{"formula": "β-silicon nitride", "case": "P on the Si site paired with a vacant N site (P_{Si}–Va_{N}), charge -1, spin 1/2, on the N site with 3 Si at a mean 1.74 Å, about C1 symmetry, nucleus: Si with 4 N at 1.72 to 1.74 Å, 5.4 Å from the atom with the most spin", "xc": "HSE06 hybrid DFT", "remark": "this charge is never the stable one; the isotropic part lacks core polarization", "smallest-magnitude principal value of the ²⁹Si hyperfine tensor [MHz]": -28.8, "median-magnitude eigenvalue of A(²⁹Si) [MHz]": -28.9, "largest-magnitude principal component of A(²⁹Si) [MHz]": -33.7}